First-principles data

Calculations on Co3MnN in No. 221 (transition: Curie) with PBE linear response, Monte Carlo yield a Curie temperature by linear response of 1001 K.
Calculations on V5P3N in P63/mcm with r²SCAN yield a density of 5.84 g/cm³, an energy above competing phases of 93 meV/atom, a cohesive energy of 5.19 eV/atom and a states at Fermi level of 0.59 per eV per atom.